{"formula": "Mg6GeO8", "sg": "Fm-3m", "case": "H_i center, growth conditions giving the lowest defect formation energy", "xc": "r2SCAN with HSE06 band edges", "remark": "further charges may be stable", "ΔHf (EF = E_VBM + Eg/2) [eV]": 0.81}
{"formula": "MgBeSi2P4", "sg": "I-4", "case": "Li on Be's site, in the growth that favours it most", "xc": "r2SCAN with HSE06 band edges", "remark": "further charges may be stable", "ΔHf (EF = E_VBM + Eg/2) [eV]": 0.40}
{"formula": "Pb6B10O21", "sg": "P-1", "case": "N_O center, most favourable growth environment for this defect, position 2i, (x, y, z) = (0.26, 0.68, 0.89)", "xc": "r2SCAN with HSE06 band edges", "remark": "further charges may be stable", "ΔHf (EF = E_VBM + Eg/2) [eV]": 2.61}
{"formula": "orthorhombic perovskite praseodymium indate", "case": "V_O center, 8d site (0.2, 0.56, 0.69), growth conditions most favorable to the defect", "xc": "r2SCAN with HSE06 band edges", "remark": "further charges may be stable", "ΔHf (EF = E_VBM + Eg/2) [eV]": 0.75}